DFT results

beta-Cr2N, oxygen at the nitrogen position (site 1 of 2), 1 out of 9 by LDA (remark: doubtful: it includes the strain energy of another functional's geometry) => substitutional energy -0.01 eV
dolomite-type BaB2TiO6 (R-3), Sb substituting for Ti, 1 in 4 by LAK (remark: doubtful: it includes the strain energy of another functional's geometry) => substitutional energy 6.98 eV
Ga2SeS (P-6m2, No. 187), chlorine at the sulfur position, 1 out of 8 by rev-vdW-DF2 => substitutional energy 0.91 eV
Ge5Si (Cm), Sb substituting for Ge (next to 2 Ge and 2 Si), under +1% of biaxial strain in the (001) plane, 1 in 25 by SevenNet-0 (machine-learned potential) => substitutional energy 0.41 eV